Simulation summary

1. LaCu2AsP (Cmmm): PET-OMat-S (machine-learned potential) polycrystalline transverse sound velocity 2.237 km/s, Debye temperature (elastic) 285.1 K
2. FePd2PtNi4 (Pm): EAM (force field) polycrystalline transverse sound velocity 2.119 km/s, Debye temperature (elastic) 307.0 K
3. NbCoNiCu (Pmmm): DFT-r2SCAN polycrystalline transverse sound velocity 2.371 km/s, Debye temperature (elastic) 345.2 K
4. Mg2GeSiO6 (Cc): DFT-PBEsol polycrystalline transverse sound velocity 4.305 km/s, Debye temperature (elastic) 648.4 K
5. BaCuTeO6 (P-31m): MACE-MPA-0 (machine-learned potential) polycrystalline transverse sound velocity 1.676 km/s, Debye temperature (elastic) 222.7 K
6. NaHTe (P21/m): BEEF-vdW polycrystalline transverse sound velocity 1.446 km/s, Debye temperature (elastic) 164.7 K
7. CrPd8 (I4/mmm), ferromagnetic configuration: DFT-PBEsol polycrystalline transverse sound velocity 2.362 km/s, Debye temperature (elastic) 325.7 K
8. Cd2Al (Immm): WC polycrystalline transverse sound velocity 1.526 km/s, Debye temperature (elastic) 190.8 K
9. SnPtO4 (P2/m): DFT-PBEsol polycrystalline transverse sound velocity 3.139 km/s, Debye temperature (elastic) 462.9 K
10. Cu3AsS3Se (Aem2): PET-OMat-S (machine-learned potential) polycrystalline transverse sound velocity 2.456 km/s, Debye temperature (elastic) 304.7 K
11. TiNi7 (P-6m2): DFT-PBEsol polycrystalline transverse sound velocity 3.067 km/s, Debye temperature (elastic) 463.1 K
12. Pd4Cu3Ga (Cmmm), Cmmm order with 42% unlike pairs: PET-MAD-S 1.6 (machine-learned potential) polycrystalline transverse sound velocity 1.881 km/s, Debye temperature (elastic) 265.6 K